crystal	system	functional	remark	electron affinity [eV]
TiSe2	atomically thin sheet	PBE+rVV10L	-	5.61
ScBiSe2Te	atomically thin sheet	DFT-r2SCAN	doubtful	4.76
W2MoS3Se3	atomically thin sheet	HSE06@PBE	doubtful	3.35
GeSe2	atomically thin sheet, +0.8% biaxial strain in its plane	DFT-HSE06	-	5.59
GeSb2Te4	atomically thin sheet, +2% uniaxial strain along a shortest lattice vector, other dimensions held	DFT-PBE	-	4.31
HfS2	atomically thin sheet, on the lattice of PtS2	DFT-PBEsol	-	5.26
SnGePCl	atomically thin sheet, +1.5% biaxial strain in its plane	DFT-PBE	-	4.36
BiPS3	sheet	PBE+D3(BJ)	-	4.83
MoTe2	atomically thin sheet	DFT-r2SCAN	-	3.93
MgCdCl4	atomically thin sheet, -0.75% biaxial strain in its plane	r2SCAN+D3(BJ)	-	3.16
SnPt2S2Te3Se	atomically thin sheet, -2.4% uniaxial strain along a shortest lattice vector	DFT-PBEsol	doubtful	4.21
Pt2ZrTiS8	atomically thin sheet	rVV10	-	5.50
MoSe2	sheet, +1.5% biaxial strain in its plane	DFT-PBE	-	4.09
In6Se5S	atomically thin sheet, +2% uniaxial strain along a shortest lattice vector	PBE+D4	doubtful	4.54
PtTe2	atomically thin sheet	DFT-PBEsol	-	4.06
BiSbSe3	sheet, -2% uniaxial strain along a shortest lattice vector	DFT-PBE	-	4.96
SnSSe	sheet	DFT-PBE	doubtful	5.43
Bi2Al2As3Br3	sheet	rVV10	doubtful	4.40
PtSe2	atomically thin sheet	RPBE	-	4.27
SnS	atomically thin sheet	DFT-r2SCAN	-	3.09
Bi2GaSbTe6	atomically thin sheet, on the lattice of Bi2InSbTe6	DFT-PBE	-	4.50
SnO	sheet	MS2	-	2.54
Al5InTe3Se3	atomically thin sheet, +4% biaxial strain in its plane	DFT-PBEsol	doubtful	4.05
SbNbC2	atomically thin sheet	HSEsol	doubtful	5.15